First-principles data

Compound	Theory	Electronic part of the relative permittivity (ε<sub>el</sub>)	Lowest zone-centre optical mode frequency [cm-1]	Highest phonon frequency at Γ with the non-analytical term correction [cm-1]
Heusler Fe<sub>2</sub>VAl	DFT-r2SCAN	33.24	253	436